With rVV10, we obtain for the point defect V_In^{0} (site 2 of 7) in GaIn7Te2Se6 (space group Pm, No. 6) (32-atom supercell, referenced to the pure elements) a formation enthalpy of 2.10 eV.
Calculations on the point defect Al_Ge (next to 3 Ir and 6 Mg) in MgIrGe (magnesium iridium germanide) (space group P-62m, No. 189) (1 out of 9) with TPSS (remark: doubtful: it includes the strain energy of another functional's geometry) yield a substitution energy E_sub of 0.23 eV.
Calculations on the point defect Li_Mg (site 4 of 4) in Ba3SrMg8 intermetallic (space group R3m, No. 160) (1 out of 32) with DFT-r2SCAN yield a DOS near EF (about ±0.4 eV) of 0.833 states/eV per atom.
Calculations on a neutral Sn vacancy in MnCu4Sn (space group Cm) (36-atom cell) with DFT-r2SCAN yield a DOS near EF (about ±0.4 eV) of 0.312 states/eV per atom, a near-EF spin polarization of -0.18 %, a net spin magnetisation per cell of 0.393 Bohr magnetons and a largest on-site spin moment of 4.369 Bohr magnetons.